First-principles data

Er₂MnN₃ (space group Immm) by r²SCAN -> crystal density 9.62 g/cm³, energy relative to competing phases 44 meV per atom
LaRuGe₃ (111) surface (space group Pm3̄n) by r²SCAN -> surface energy per unit area 1.20 J m-2
TaAu₂ (space group P4/nmm) by r²SCAN -> shear elastic modulus 26 GPa, Young modulus 73 GPa
LiCu₅Mg₃Zn₄Al₄Se₁₆ (space group P1) by DD-r2SCANH with spin-orbit coupling -> calculated bandgap 2.43 eV